PBEsol run on CaNiBN (P4/nmm) finished: elastic constant C33 = 241.1 GPa, elastic constant C44 = 75.47 GPa, ν_VRH = 0.264, polycrystalline longitudinal sound velocity = 7.391 km s⁻¹, shear sound speed (polycrystalline) = 4.183 km s⁻¹, θD from elastic constants = 613.8 K
r2SCAN run on BaSrCdMoO6 (F-43m) finished: V/N = 14.2 Å³ per atom